According to r²SCAN, Co2Nb3Si (space group Fd-3m, #227) (remark: In frozen waves, with the same functional and other k-points, the mode nearest to the one at 284 cm⁻¹ lies at 272, so that frequency is doubtful) has a pressure coefficient of the highest-frequency mode of 3.2 cm-1/GPa, a γi of the highest-frequency mode of 1.59, a minimum mode Grüneisen parameter for frequencies at or above 50 cm-1 of -0.4 and a bulk modulus of 202 GPa.